First-principles data

## hexagonal AlHf6N4 (space group P63/mmc, No. 194)
DFT-r2SCAN results
B0: 205 GPa

## Li3MgSi4 (space group C2)
DFT-r2SCAN results
B0: 57 GPa